C15 HfNi2 | PBEsol | VRH Poisson's ratio 0.296 | speed of sound (longitudinal, polycrystalline) 5.111 km s⁻¹ | transverse elastic wave velocity in the polycrystal 2.752 km s⁻¹ | Debye temperature derived from elastic moduli 386.0 K